First-principles data

| Formula | Case | Functional | Remark | W 4f7/2 BE (vs. E_F, one-point calibration to experiment) [eV] |
|---|---|---|---|---|
| bare Cu(111) | W atom (bonded to 4 N) of intact adsorbed W(NtBu)2(NMe2)2, coverage 0.67 per nm² | r2SCAN ΔSCF on r2SCAN+rVV10 geometries | its lab check passed, but had no case like this; its calibration, in a metal, may not carry over; less sure for a transition metal in a compound | 33.16 |